Simulation summary

1. Ca$_2$Ni$_3$B$_6$ (No. 65): GGA-PBE enthalpy of formation -0.32 eV per atom
2. EuIr$_4$Al (No. 65): r²SCAN enthalpy of formation -0.40 eV per atom